| Compound | Space group | System | Method | Remark | Result |
|---|---|---|---|---|---|
| gas-phase proton-transfer reaction Ti(NH2)3Cl + NH3 → Ti(NH2)4 + HCl | - | - | r2SCAN-D4//ωB97X-D3(BJ) | the same calculation in ωB97M-V missed its lab check on transition metals' reaction enthalpies | Δ_rH(298 K) 107.0 kJ/mol |
| In-Ga-Zn oxide (amorphous, 1:1:2 metal atomic ratio) | - | Ga atom (bonded to 4 O at 1.82 to 1.86 Å) (the 2nd highest in coupling of 3 such), undefected host, quenched structure no. 7 | r2SCAN with semicore states | such values missed their lab check; a learned potential made the glass | ⁷¹Ga quadrupolar coupling constant C_Q -10.5 MHz |
| HfSiO4 | I41/amd | Y on Hf's site next to interstitial H, charge 0, atom: Y with 8 O at 2.15 to 2.40 Å and 1 H at 2.53 Å, part of the defect | r2SCAN ΔSCF | such values missed their lab check, which had only other elements | Y 3d core-level shift with respect to Y_Hf in the -1 charge state 0.52 eV; initial-state Y 3d binding-energy shift with respect to the Y_Hf defect with charge -1 0.54 eV; final-state relaxation contribution to the Y 3d BE shift (reference: Y on the Hf sublattice at charge -1) -0.02 eV |
| Si | Fd-3m | substitutional Ge on the Si site at the 90° Shockley partial dislocation, Burgers vector 1/6⟨112⟩, line along ⟨110⟩, glide plane (111), core structure: glide set, with the single-period reconstruction, one defect per 15.4 Å of line | HSE06 on r2SCAN geometries | the same calculation in r2SCAN missed its lab check | defect–dislocation interaction energy at defect charge q = 0, with attraction counted as positive 0.10 eV |
| glassy Ga2O3 | - | O atom (neighbours Ga at 1.87 Å (which has 4 O), Ga at 1.88 Å (4 O), Ga at 1.89 Å (3 O); 3.6 Å from the defect) at an O vacancy holding one H (charge 0; as H on metal; the missing O was bonded to 3 Ga; nearest metals Ga at 1.9 Å, Ga at 2.1 Å, Ga at 2.3 Å, Ga at 3.1 Å and Ga at 3.1 Å) | HSE06 on r2SCAN geometries | a learned potential made the glass; this form is never the stable one in HSE06 | l = 0 component of the spin population in the atom's PAW augmentation sphere 0.011 electrons; p-electron spin moment of the atom within its PAW sphere 0.041 electrons |
| a-In-Ga-O (cation ratio In:Ga = 2:1) | - | O atom (bonded to 4 In; 3.58 Å from the defect) at an O vacancy (charge 0; the missing O was bonded to 2 In and 1 Ga; nearest metals In at 1.7 Å, Ga at 1.9 Å, In at 2.4 Å, In at 3.4 Å and In at 3.4 Å) | r²SCAN | not checked against measurements; a learned potential made the glass; it may ionize in a larger cell; with the core hole its sign may differ | initial-state O 1s core-level shift (CLS) from the mean O binding energy in the defect-free film 0.27 eV; initial-state O 1s core-level binding energy shift relative to the same atom in the defect-free structure -0.19 eV |
| Si3N4 capped with SiO2 | - | Si atom (bonded to 3 N at 1.82 to 1.93 Å; 5.5 Å from the defect's centre; 2.1 Å into the amorphous Si3N4 from the interface) at a Si dangling bond (backed by three N) with Al in place of the Si (charge -3; spin moment 1 μB; 2.1 Å into the amorphous Si3N4 from the interface) in a stack | r2SCAN ΔSCF on HSE06 geometries | atoms' shifts narrowly missed their lab check; one small model of the interface; the mean of any spin-split line; the frozen core made Si's shifts 12% too large in test molecules | Si 2p core-level shift relative to the same atom in the defect-free structure -4.04 eV |
| IrSi | Pnma | vanadium incorporated on the silicon sublattice | RPBE on r2SCAN geometries | not checked against measurements | defect formation energy of dissolved V, chemical potentials fixed by bulk V and bulk Si 1.24 eV |
| amorphous In-Ga-Zn oxide (In:Ga:Zn = 10:1:1) | - | Ga atom (bonded to 4 O; to 5 O without the defect; 3.09 Å from the defect) at interstitial H (charge -1; as a hydroxyl; nearest metals In at 2.5 Å, In at 2.6 Å, In at 2.7 Å, In at 2.7 Å and In at 3.0 Å) | r²SCAN | not checked against measurements; a learned potential made the glass; it may ionize in a larger cell; metals trap two of the electrons, and in HSE06 such forms are almost never as stable as charge +1; includes a lasting rearrangement of the glass; without the cell's charged background, about 0.2 eV higher per unit of positive charge; with the core hole its sign may differ | initial-state Ga 1s core-level shift (CLS) from the mean Ga binding energy in the defect-free film 0.04 eV; initial-state Ga 1s core-level binding energy shift relative to the same atom in the defect-free structure 0.01 eV |
| third intermediate in the aqueous cleavage of the Si-C bond of SiF3-C(SiH3)3 (a cluster model of SiC or SiCO) by HF2⁻ | - | 3 further explicit waters, etchant at 1 mol/L, associative path; at this point: with the bond broken and a new group on the center | B3LYP-D4/C-PCM | - | r(Si–C_leaving) 5.566 angstrom |
| wurtzite-type GaN with lithium substituted on 8.33% and tantalum on 8.33% of the cation sites | - | fully relaxed, one Ga40Li4Ta4N48 SQS, uniform switching through the layered hexagonal (P6_3/mmc) structure | HSE06 on r2SCAN+rVV10 geometries | - | calculated electronic band gap (at the transition state) 2.3 eV |
| a bilayer of H-MoSTe (S-Mo-Te from the bottom) sliding from AbA BcB to AbA CaC stacking | - | sites lettered from the bottom, anions in capitals | LDA | not checked against measurements | lattice constant (fixed at the monolayer value) 3.292 angstrom |